Co2 Si3 Ti1 Zr2 (#36) by HSE12s → volume 14.6 Å³ per atom